Task: estimate the r2SCAN with HSE06 band edges result for N on F's site in Sr2NF in Fd-3m (remark: further charges may be stable).
Answer: ε(2-/-) − E_v 1.31 eV and E_c − ε(2-/-) 1.14 eV

Task: estimate the HSE06 hybrid DFT result for tin on the indium site in tetragonal In2CdGeAs4 in I-42m.
Answer: ε(0/+) − E_v 0.47 eV and E_c − ε(0/+) 0.00 eV

Task: estimate the r2SCAN with HSE06 band edges result for a vacancy on the calcium sublattice in heidornite (Na2Ca3B5O18S2H2Cl) (site 4e at 0 0.39 0.25).
Answer: ε(2-/-) − E_v 2.62 eV and E_c − ε(2-/-) 4.88 eV

Task: estimate the r2SCAN meta-GGA result for carbon on the nitrogen site in beta-trisilicon tetranitride in P63/m.
Answer: ε(0/+) − E_v 0.30 eV and ε(-/0) − E_v 1.51 eV

Task: estimate the r2SCAN with HSE06 band edges result for the hafnium self-interstitial in rutile hafnium(IV) oxide.
Answer: ε(3+/4+) − E_v 3.81 eV, E_c − ε(3+/4+) 1.83 eV, ε(2+/3+) − E_v 3.92 eV, E_c − ε(2+/3+) 1.72 eV, ε(+/2+) − E_v 4.64 eV and E_c − ε(+/2+) 1.00 eV

Task: estimate the r2SCAN with HSE06 band edges result for lithium on the zinc site in tetragonal ZnCdGe2P4 in I-4.
Answer: ε(-/0) − E_v 0.03 eV and E_c − ε(-/0) 1.82 eV

Q: What does r2SCAN with HSE06 band edges give for Ni on Zr's site in La4Zr3O12 in P1 (site 1a at 0.84 0.7 0.46)?
A: The ε(3-/2-) − E_v is 3.96 eV, the E_c − ε(3-/2-) is 1.51 eV, the ε(4-/3-) − E_v is 4.80 eV and the E_c − ε(4-/3-) is 0.67 eV.

Q: What does HSE06 hybrid DFT give for O on C's site next to Sn on C's site in C in Fd-3m?
A: The ε(2-/-) − E_v is 4.35 eV and the E_c − ε(2-/-) is 0.95 eV.